First-principles data

We ran r²SCAN+rVV10 on orthorhombic Ba₂HgS₃ (101) (Pnma, orthorhombic) (outermost layer Ba, subsurface S, S and S, from the bulk band edges) and found that its conduction band minimum below the vacuum level is 1.9 eV.
We ran HSE06 on Sb on S's site in La3SbS6 (Cmc21) (site 8b at 0.16 0.24 0.78) (remark: further charges may be stable) and found that its (1+/3+) charge transition level above the VBM is 0.46 eV, its (1+/3+) charge transition level below the CBM is 1.53 eV, its (1−/1+) charge transition level above the VBM is 1.16 eV and its (1−/1+) charge transition level below the CBM is 0.82 eV.
We ran HSE06 on a random mixed crystal of AlN₀.₉₆₇Sb₀.₀₃₃ (P6₃mc, hexagonal) and found that its theoretical band-gap energy is 3.5 eV.
We ran r²SCAN on orthorhombic LaZn₄ (110) (Cmcm, orthorhombic) (outermost layer Zn, subsurface 2 Zn) and found that its workfunction is 3.7 eV.